Task: estimate the HSE06 at r²SCAN's lattice result for B_Si–Ga_Si in alpha-quartz SiO2 (P3221, trigonal) (charge state -1, C1 symmetry).
Answer: mean B–O distance (defect B to 3 O neighbours) 1.436 Å

Task: estimate the rev-vdW-DF2 result for the band of the Si-N stretch of NH2 bonded to Si (mixed with the motion of the slab's own bonds; one mode per cell) at the reacting site after the step NH3(g) → NH2* + H* (at two bonded surface atoms (bare Si and bare Si)) on otherwise H-covered Si(110) (1.3 nm² cell) (remark: not checked against measurements; the product may have lower forms).
Answer: surface-normal component of the infrared intensity per cell 7.2 km/mol

Q: What does LAK + a wind-force scattering model give for the jump of one solute Ge atom into a neighboring Mo vacancy in Mo (Im-3m) (2.73 Å jump with fractional vector 0.5, 0.5, 0.5) (remark: the same calculation in r2SCAN missed its lab check; its sign is often wrong in transition metals)?
A: The electron-wind coefficient K = Z*_wind ρ for current along the jump (negative for a push along the electron flow) is 69 uOhm cm.

Task: estimate the HSE06 ΔSCF result for a Ge atom (bonded to 1 B at 2.08 Å, 2 Si at 2.43 to 2.44 Å and 1 Ge at 2.45 Å; bonded to the added B; 2.0 Å into the Si0.5Ge0.5 from the interface) at a Si dangling bond (backed by two Si and one Ge, a centre of the Pb family) with B in place of the Si (charge 0; 1.2 Å into the Si0.5Ge0.5 from the interface) in a stack of film of SiO2 on (001) Si0.5Ge0.5 fully strained to Si (remark: atoms' shifts narrowly missed their lab check; one small model of the interface; the alloy is an ordered stand-in).
Answer: Ge 2p core-level shift relative to the same atom in the defect-free structure -0.01 eV

Q: What does ωB97M-V//ωB97X-D3(BJ) give for the gas-phase dissociation SnCl3(OSiH3) → SnCl3 + SiH3O (remark: not checked against measurements)?
A: The BDE at 0 K is 3.77 eV.

Task: estimate the CCSD(T)//ωB97X-D3(BJ) result for dissociative electron attachment to gas-phase InH2I yielding H⁻ and InHI (remark: not checked against measurements).
Answer: thermochemical onset at 0 K 2.16 eV

Task: estimate the GGA-PBEsol result for a F_O center in wurtzite ZnO (P63mc, hexagonal) (defect charge of +1).
Answer: F self-force constant along the softest principal axis 3.9 eV/Å², middle eigenvalue of the on-site force-constant matrix of F 4.2 eV/Å² and largest eigenvalue of the on-site force-constant matrix of F 4.2 eV/Å²

Task: estimate the self-consistent HSE06 on r²SCAN+rVV10 geometries result for a metal-ferroelectric-metal stack of (001)-oriented Pca2_1 HfO2 and Ni-terminated NiSi2(001) at zero bias (monodomain ferroelectric 8 cation layers thick, NiSi2 (CaF2 structure) constrained to its in-plane lattice, abrupt interfaces, polarization with respect to Fm-3m fluorite) (remark: the same calculation in HSE06 missed its lab check; the electrode is strained by up to 6.7%; a hybrid is unreliable in the metal).
Answer: electron Schottky barrier height with polarization pointing away from the interface 3.59 eV, electron Schottky barrier height with polarization pointing toward the interface 3.47 eV, hole barrier height for polarization directed away from the interface 2.56 eV and p-type Schottky barrier with polarisation pointing towards the interface 2.68 eV